| Formula | Symmetry | Functional | Remark | Pugh's ratio B/G | Longitudinal sound velocity [km/s] | Transverse elastic wave velocity v_t [km/s] | Mean sound velocity v_m [km/s] | Θ_D [K] | κ_L,min [W/mK] |
|---|---|---|---|---|---|---|---|---|---|
| VPd11 | Cmmm | DFT-r2SCAN | metallic, and in good metals electrons carry most of the heat | 3.07 | 4.77 | 2.27 | 2.56 | 311 | 0.86 |